Simulation summary

KCu2NbS4 [Ama2] by r2SCAN meta-GGA => heat of formation -1.0 eV per atom
Sm3Cu3Sb4 [I-43d] by DFT (PBE) => heat of formation -0.8 eV per atom